Calculated properties

* SnGeSi4N8 (Pm, monoclinic): GFN1-xTB (tight binding) K0 137 GPa
* Zn2SSe (Cm, monoclinic): PBEsol atomic volume 20.8 Å³ per atom
* Hg4SeS3 (P-43m, cubic): PET-OMat-S (machine-learned potential) atomic volume 27.9 Å³ per atom
* antifluorite lithium selenide: PBE a 6.005 Å, volumetric mass density 2.848 g cm⁻³, ⟨dNN⟩ 2.600 Å; vs expt.: a = 6.005 Å (antifluorite), density = 2.83 g/cm³ (fluorite, X-ray)